InGaZnO₄ (amorphous, low density, 5.53 g/cm³), O atom (bonded to 1 In and 2 Ga; 2.85 Å from the defect) at an O vacancy (charge 0; the missing O was bonded to 2 In and 2 Ga; nearest metals Ga at 1.8 Å, In at 1.9 Å, Ga at 2.4 Å, In at 2.6 Å and Ga at 3.4 Å); HSE06 on r²SCAN geometries (remark: such values missed their lab check; a learned potential made the glass); C_Q(¹⁷O) 5.79 MHz
amorphous Ga₂O₃ (a-Ga₂O₃), O atom (bonded to 4 Ga; 3.52 Å from the defect) at an O vacancy holding one H (charge -1; as H on metal; the missing O was bonded to 3 Ga; nearest metals Ga at 1.7 Å, Ga at 1.7 Å, Ga at 2.0 Å, Ga at 3.3 Å and Ga at 3.3 Å); r²SCAN (remark: such values missed their lab check; a learned potential made the glass; metals trap two of the electrons); C_Q(¹⁷O) 1.96 MHz; electric field gradient asymmetry parameter 0.45
amorphous gallium zinc oxide with an atomic Ga:Zn ratio of 5:1, O atom (bonded to 3 Ga; 2.85 Å from the defect) at an O vacancy (charge +2; the missing O was bonded to 3 Ga; nearest metals Ga at 2.2 Å, Ga at 2.3 Å, Ga at 2.4 Å, Ga at 2.9 Å and Ga at 3.3 Å); r²SCAN (remark: such values missed their lab check; a learned potential made the glass); C_Q(¹⁷O) 6.46 MHz; electric field gradient asymmetry parameter 0.43
amorphous 10:1:1 indium-gallium-zinc oxide, O atom (bonded to 4 In at 2.16 to 2.58 Å), defect-free, melt-quenched sample 6; HSE06 on r²SCAN geometries (remark: such values missed their lab check; a learned potential made the glass); C_Q(¹⁷O) 3.67 MHz